| crystal | space group | theory | photon energy at which the absorption coefficient reaches 10 μm⁻¹ [eV] | reflectivity R(λ = 589 nm) [%] | refractive index at 589 nm | 589 nm extinction coefficient | refractive index at 193 nm | 193 nm extinction coefficient |
|---|---|---|---|---|---|---|---|---|
| T-YTaO4 | I41/a | r²SCAN | 5.354 | 13.37 | 2.153 | 0.000 | 2.447 | 0.977 |